When ordered MgSe0.5Te0.5 [P4/mmm] is calculated with MN12-L (remark: doubtful), the harmonic average of the effective mass of holes over crystal directions is 0.463 m_0.
We ran rMS-RPBEl on ordered In0.5Al0.25Ga0.25S0.25Se0.75 [Cm] and found that its harmonic average of the effective mass of holes over crystal directions is 0.434 m_0.
When HfGeO4 (hafnium germanate) [P-42_1m] is calculated with HLE17, the harmonic average of the effective mass of holes over crystal directions is 2.276 m_0.
We ran r2SCAN meta-GGA on Cs3Br2Cl [Cmcm] and found that its harmonic average of the effective mass of holes over crystal directions is 1.981 m_0, its highest zone-center phonon frequency of the computed cell is 111.7 cm-1 and its ΔH_mix relative to CsCl (P63/mmc) and CsBr (P63/mmc) is 3.186 meV per atom.
We ran r2SCAN meta-GGA on Zn3WN4 [I-42m] (remark: doubtful) and found that its harmonic average of the effective mass of holes over crystal directions is 0.856 m_0.
When BiYF6 [Fm-3m] is calculated with DFT-LDA (remark: doubtful), the harmonic average of the effective mass of holes over crystal directions is 0.732 m_0.
When ordered Mg0.4Zn0.6Se0.6S0.4 [Cm] is calculated with DFT (PBEsol), the harmonic average of the effective mass of holes over crystal directions is 0.385 m_0, the G_VRH is 23.07 GPa, the VRH-averaged elastic modulus E is 61.51 GPa, the highest zone-center phonon frequency of the computed cell is 349.4 cm-1, the Voigt-Reuss-Hill Poisson ratio ν_VRH is 0.333 and the longitudinal wave speed c_L in a polycrystal is 4.776 km s⁻¹.
When CsScTe2 [R-3m] is calculated with DFT (PBEsol), the harmonic average of the effective mass of holes over crystal directions is 0.273 m_0, the G_VRH is 18.83 GPa, the VRH-averaged elastic modulus E is 47.27 GPa, the elastic stiffness coefficient c11 is 54.86 GPa and the elastic stiffness coefficient c12 is 16.20 GPa.
When Ra2SrS3 [Immm] is calculated with r2SCAN meta-GGA (remark: doubtful), the harmonic average of the effective mass of holes over crystal directions is 0.781 m_0.
When Ba2SiF8 [C2/m] is calculated with DFT (PBEsol) (remark: doubtful), the harmonic average of the effective mass of holes over crystal directions is 2.604 m_0.
When Sc2Se3 (scandium(III) selenide) [P2_1/m] is calculated with vdW-DF2, the harmonic average of the effective mass of holes over crystal directions is 0.520 m_0.
When AuCuAl2Te4 [I-42m] is calculated with DFT (PBEsol), the harmonic average of the effective mass of holes over crystal directions is 0.139 m_0, the G_VRH is 21.54 GPa, the VRH-averaged elastic modulus E is 57.45 GPa, the elastic stiffness coefficient c11 is 75.82 GPa and the elastic stiffness coefficient c12 is 49.72 GPa.
We ran r2SCAN meta-GGA on ordered KGa0.5Al0.5O2 [P2/m] (remark: doubtful) and found that its harmonic average of the effective mass of holes over crystal directions is 1.411 m_0.
We ran DFT-LDA on NaAgCdGeSe4 [I-4] (remark: doubtful) and found that its harmonic average of the effective mass of holes over crystal directions is 0.677 m_0.
When BaMgSe2 [P6_3/mmc] is calculated with SCAN, the harmonic average of the effective mass of holes over crystal directions is 0.390 m_0.
We ran r²SCAN+D3(BJ)-ATM on NaAlP2SeS5 [P1] (remark: doubtful) and found that its harmonic average of the effective mass of holes over crystal directions is 1.423 m_0.
We ran DFT (PBEsol) on BeGaAlSe4 [I-4] and found that its harmonic average of the effective mass of holes over crystal directions is 0.359 m_0, its G_VRH is 31.22 GPa, its VRH-averaged elastic modulus E is 77.64 GPa, its elastic stiffness coefficient c11 is 75.60 GPa and its elastic stiffness coefficient c12 is 36.25 GPa.
When PoCl [C2/m] is calculated with r²SCAN+D3(BJ) (remark: doubtful), the harmonic average of the effective mass of holes over crystal directions is 1.544 m_0.
We ran DFT (PBEsol) on MgLuNO [Pmma] and found that its harmonic average of the effective mass of holes over crystal directions is 0.451 m_0, its G_VRH is 55.70 GPa, its VRH-averaged elastic modulus E is 146.4 GPa, its Voigt-Reuss-Hill Poisson ratio ν_VRH is 0.314 and its longitudinal wave speed c_L in a polycrystal is 5.395 km s⁻¹.
When SrZrSi2O7 [Cmcm] is calculated with DFT (PBEsol), the harmonic average of the effective mass of holes over crystal directions is 3.719 m_0, the G_VRH is 37.99 GPa, the VRH-averaged elastic modulus E is 100.3 GPa, the Voigt-Reuss-Hill Poisson ratio ν_VRH is 0.320 and the longitudinal wave speed c_L in a polycrystal is 5.972 km s⁻¹.
We ran DFT (PBEsol) on Cs2PtCl2Br2 [Pmm2] (remark: doubtful) and found that its harmonic average of the effective mass of holes over crystal directions is 4.089 m_0.
When K3VO4 (potassium orthovanadate) [Imm2] is calculated with DFT (PBEsol), the harmonic average of the effective mass of holes over crystal directions is 2.815 m_0.
When ordered In0.5Al0.5ScSb2 [R3m] is calculated with r2SCAN meta-GGA, the harmonic average of the effective mass of holes over crystal directions is 0.245 m_0.
When MgPb4S5 [Immm] is calculated with r2SCAN meta-GGA, the harmonic average of the effective mass of holes over crystal directions is 0.273 m_0, the G_VRH is 25.98 GPa, the VRH-averaged elastic modulus E is 67.91 GPa, the Voigt-Reuss-Hill Poisson ratio ν_VRH is 0.307, the longitudinal wave speed c_L in a polycrystal is 3.720 km s⁻¹ and the transverse sound velocity v_t of the polycrystalline aggregate is 1.964 km s⁻¹.